Calculated properties

At the optB88-vdW level, Sr_Cs in cesium palladium hydride Cs₂PdH₂ in I4/mmm (1/10 substitution) (remark: doubtful: it includes the strain energy of another functional's geometry) shows a substitutional energy of -0.23 eV.

According to DFT (r2SCAN), Vac_O[0] (site 4 of 6) in a sheet of BiHO₆Se₂ (30-atom simulation cell) (remark: doubtful) has an ionization energy of 5.17 eV.

According to PET-OMat-S (machine-learned potential), a neutral Sn interstitial in ZrTiSnS6 in P3m1 (36-atom cell, from the pure elements) (remark: doubtful: it includes the strain energy of another functional's geometry) has an E_form of 0.84 eV.

At the rigid-ion Morse (force field) level, the magnesium zinc oxide Mg₃Zn₅O₈ in Pm shows a ZnO–MgO mixing energy (R3m endmembers as reference) of -0.348 meV atom⁻¹.

According to DFT-PBEsol, Si_As in rubidium strontium calcium arsenide Rb₂SrCaAs₂ in P4̄m2 (1/8 substitution) has a substitutional energy of 2.70 eV.

At the DFT (LDA) level, a (010)-oriented GeSc₃Te₂ surface in Fddd (film thickness 8.5 Å) shows a near-Fermi-level density of states (DOS, window half-width ≈ 0.2 eV) of 0.419 states/eV per atom.

At the BLYP level, a (100)-oriented CCsNSe surface in Pnma (film thickness 12.1 Å) shows an ionization energy of 5.11 eV.

According to DFT-PBEsol, Vac_Sr[0] in strontium nickel tin germanide SrNiSn₂Ge in I4mm (25-atom simulation cell) has a near-Fermi-level density of states (DOS, window half-width ≈ 0.4 eV) of 0.393 states/eV per atom.

At the r2SCAN+rVV10 level, the (001) surface of ScZnIn2 in Cmcm (7.4 Å film) shows a γ_surf of 1.00 J m⁻².

According to DFT (r2SCAN), Rb2NaMnO4 in P21/m has a largest local magnetic moment (spin contribution) of 1.547 μ_B.

At the DFT (r2SCAN) level, the nickel gold telluride NiAuTe₄ in P2/m shows a V/N of 26.3 Å3/atom.

At the vdW-DF-C09 level, Hᵢ[0] in GePd₄Se₈ in R3̄m (pure-element reservoirs, 26-atom supercell) (remark: doubtful: it includes the strain energy of another functional's geometry) shows an E_form of 0.22 eV.

At the SevenNet-0 (machine-learned potential) level, a (010) slab of calcium lanthanum tantalum oxide Ca₂LaTaO₆ in C2/m (film thickness 5.9 Å) shows a γ_surf of 0.74 J m⁻².

At the DFT (LDA) level, Ge_Bi in bismuth aluminum oxide BiAlO₃ in P4mm (1/8 substitution) (remark: doubtful: it includes the strain energy of another functional's geometry) shows a substitutional energy of 1.63 eV.

According to r2SCAN0, FeZrBr6 in C2/m (remark: doubtful) has a calculated widest DOS gap near the Fermi level EF of 4.313 eV.

According to r2SCAN+rVV10, a (100) slab of francium silver gold chloride Fr₂AgAuCl₆ in I4/mmm (film thickness 14.5 Å) has an ionization energy of 6.48 eV.

According to MACE-MPA-0 (machine-learned potential), the iridium indium bismuth oxide IrIn₂BiO₈ in Cmmm (remark: not the ground state) has a frequency of the lowest Γ-point optical mode (negative values denote imaginary frequencies) of 84.33 1/cm.

At the PET-OMat-S (machine-learned potential) level, Mn_Ni[0] (site 2 of 2) in intermetallic MnNi₃ in I4/mmm (supercell of 32 atoms, under manganese-rich conditions) (remark: not the ground state) shows an E_form of 0.26 eV.

At the HISS+SOC level, the (11-20) surface of MgHfAs2 in R-3m (7.6 Å film) (remark: doubtful: this k-mesh is coarse for a metal) shows a CBM depth below vacuum of 3.95 eV.

At the HSE12s level, Ga₅InSe₅Te in Cm shows a calculated band gap of 1.63 eV.

According to DFT (r2SCAN), a (112̄0)-oriented film of calcium silver gold arsenide Ca₂AgAuAs₂ (around 9 angstroms thick, outermost silver swapped out for copper) has a CBM depth below vacuum of 3.41 eV.

At the DFT (r2SCAN) level, a (100)-oriented intermetallic YCoSn surface in Pnma (film thickness 7.2 Å) shows an average distance from each atom to its closest neighbor of 2.551 Å, a film thickness t from the outermost nuclear positions of 6.925 Å and a smallest interatomic separation of 2.469 Å.

At the BEEF-vdW level, intermetallic Ir₁₀NiPd in I4/mmm (remark: doubtful: it includes the strain energy of another functional's geometry) shows an Ir₅Ni–Ir₅Pd mixing energy (P4/mmm endmembers as reference) of 10.89 meV atom⁻¹.

At the SevenNet-0 (machine-learned potential) level, the barium iridium platinum oxide BaIrPtO₆ in P312 shows a stiffness matrix element C44 of 27.70 GPa, a Poisson's ratio (Hill) of 0.377, a vL (polycrystal) of 3.988 km/s, a S-wave velocity of the polycrystalline material of 1.770 km/s and an elastic Debye temperature θD of 237.6 K.

At the DFT (r2SCAN) level, intermetallic Sc₄CuAu₃Ga₄ in Pm shows a formation energy of -0.75 eV per atom.

According to DFT (r2SCAN), the yttrium nickel nitride Y₂NiN₂ in I4/mmm has a near-Fermi-level density of states (DOS, window half-width ≈ 0.2 eV) of 0.175 states/eV per atom.

According to hybrid DFT (HSE06), a neutral Al vacancy in Ga2AlN2P in P63mc (36-atom cell) has a near-Fermi-level density of states (DOS, window half-width ≈ 0.4 eV) of 0.162 states/eV per atom.

According to HISS, the (001) surface of CaCo4As2 in P42/mnm (9.0 Å film) (remark: doubtful: it includes the strain energy of another functional's geometry) has a γ_surf of 0.67 J m⁻².

At the DFT-PBEsol level, Cd_Li in lithium niobite (LiNbO₂) (1/8 substitution) shows a calculated widest DOS gap near the Fermi level EF of 0.809 eV and a calculated electronic gap between occupied and empty levels of 0.000 eV.

At the DFT (r2SCAN) level, the (100) surface of In2GaP2Sb in I-4m2 (10.5 Å film) shows a CBM depth below vacuum of 4.07 eV.

At the DFT (r2SCAN) level, the cesium rubidium silver telluride CsRbAg₆Te₄ in C2/m shows a compression modulus of 12 GPa.

At the hybrid DFT (HSE06) level, Y_Sc in magnesium scandium bismuth oxide Mg₂ScBiO₆ in R3 (1/7 substitution) shows a calculated widest DOS gap near the Fermi level EF of 3.527 eV and a calculated electronic gap between occupied and empty levels of 3.527 eV.